First-principles data

## potassium thallium fluoride KTl2F7 in Cmmm, No. 65
DFT-r2SCAN results
me*: 0.44 m_e

## zirconium cobalt carbide ZrCoC in P-62m, No. 189
DFT-r2SCAN results
formation energy: -0.37 eV atom⁻¹